* K<sub>2</sub>NaLiTe<sub>2</sub> (P-4m2, tetragonal): PBEsol heat of formation -1.00 eV/atom
* Pb<sub>4</sub>MgS<sub>5</sub> (R-3m, rhombohedral): LDA average volume per atom 23.1 Å³/atom